First-principles data

Calculations on ordered In<sub>0.4</sub>Al<sub>0.6</sub>N (I-4m2, No. 119) with TPSS (remark: doubtful: it includes the strain energy of another functional's geometry) yield a formation energy of -0.78 eV atom⁻¹.

With GGA-PBEsol, we obtain for In3AlAs3N (R3m) a formation energy of -0.14 eV atom⁻¹.

Calculations on Al<sub>2</sub>Se<sub>4</sub>Sr (P4/nbm, No. 125) with AM05 yield a formation energy of -1.23 eV atom⁻¹.

Calculations on NbO<sub>7</sub>Y<sub>3</sub> (Cmcm, No. 63) with optB86b-vdW (remark: doubtful: it includes the strain energy of another functional's geometry) yield a formation energy of -3.60 eV atom⁻¹.

Calculations on TaMo (Cmme) with r2SCAN+SOC yield a formation energy of -0.08 eV atom⁻¹.

With GGA-PBEsol, we obtain for BBrO<sub>3</sub>Pb<sub>2</sub> (P321, No. 150) a formation energy of -1.69 eV atom⁻¹.

With optB86b-vdW, we obtain for CuPPd (P4/nmm, No. 129) (remark: doubtful: it includes the strain energy of another functional's geometry) a formation energy of -0.16 eV atom⁻¹.

Calculations on ordered Si<sub>0.75</sub>Ge<sub>0.25</sub>SSe (P1, No. 1) with PBEsol+D3(BJ) (remark: doubtful: it includes the strain energy of another functional's geometry) yield a formation energy of -0.48 eV atom⁻¹.

Calculations on Al<sub>4</sub>LuNb (F-43m, No. 216) with r2SCAN-L yield a formation energy of -0.45 eV atom⁻¹.

Calculations on GaPtTi (P6<sub>3</sub>/mmc, No. 194) with BEEF-vdW yield a formation energy of -0.77 eV atom⁻¹.

Calculations on Sr4SbAs (Cmcm) with LDA yield a formation energy of -1.00 eV atom⁻¹.

Calculations on BaPd2Au (R-3m) with SCAN (remark: doubtful: it includes the strain energy of another functional's geometry) yield a formation energy of -0.58 eV atom⁻¹.

With r²SCAN, we obtain for ordered Cd<sub>0.25</sub>Hg<sub>0.5</sub>Zn<sub>0.25</sub>Te (Amm2, No. 38) a formation energy of -0.37 eV atom⁻¹.

With GGA-PBEsol, we obtain for GeSiV (P3<sub>2</sub>12, No. 153) a formation energy of -0.40 eV atom⁻¹.

Calculations on PSr<sub>2</sub> (Pnnm, No. 58) with BLYP yield a formation energy of -0.96 eV atom⁻¹.

With PET-MAD-S 1.6 (machine-learned potential), we obtain for Nb<sub>2</sub>Ta (Cmcm, No. 63) a formation energy of 0.00 eV atom⁻¹.

With MS1, we obtain for Ba<sub>3</sub>GeO<sub>5</sub> (P-43m, No. 215) a formation energy of -2.61 eV atom⁻¹.

Calculations on ordered Ba<sub>0.5</sub>Ca<sub>0.5</sub>Cu<sub>2</sub>In (Pmm2, No. 25) with AM05 (remark: doubtful: it includes the strain energy of another functional's geometry) yield a formation energy of -0.12 eV atom⁻¹.

Calculations on AlGa<sub>6</sub>LaN<sub>8</sub> (P-42m, No. 111) with GGA-PBEsol yield a formation energy of -0.66 eV atom⁻¹.

With r2SCAN+rVV10, we obtain for Al<sub>2</sub>Co (Fm-3m, No. 225) a formation energy of -0.20 eV atom⁻¹.

With GGA-PBEsol, we obtain for HfSn2SiO8 (I-4m2) a formation energy of -2.26 eV atom⁻¹.

Calculations on GaO<sub>3</sub>Si (P-31m, No. 162) with MACE-MPA-0+D3(BJ) (machine-learned potential) yield a formation energy of -2.47 eV atom⁻¹.

With LDA, we obtain for GeS<sub>2</sub>Zn (R3m, No. 160) a formation energy of -0.53 eV atom⁻¹.

With r²SCAN, we obtain for HfTeCl2 (R3m) a formation energy of -1.08 eV atom⁻¹.